vacuum-separated Hf$_{0.5}$Zr$_{0.5}$O$_{2}$ (011) slab containing 8 cation layers and constructed from the monoclinic structure (space group P21/c), Hf and Zr on alternate atomic planes, top and bottom surfaces each with 3 × (2 F in place of one O) per 38 Å² cell; r²SCAN+rVV10 (remark: not checked against measurements); percent change in the distance between cation planes 1 and 2 with respect to the bulk (counting inward from each surface and averaging the two) 4.4 %; percent change in the distance between cation planes 2 and 3 with respect to the bulk (counting inward from each surface and averaging the two) -2.8 %; percent change in the distance between cation planes 3 and 4 with respect to the bulk (counting inward from each surface and averaging the two) 5.7 %; percent change in the distance between cation planes 4 and 5 with respect to the bulk (counting inward from each surface and averaging the two) -3.2 %